First-principles data

MgMnO3 (R-3) | DFT-r2SCAN | volume 9.6 Å³ per atom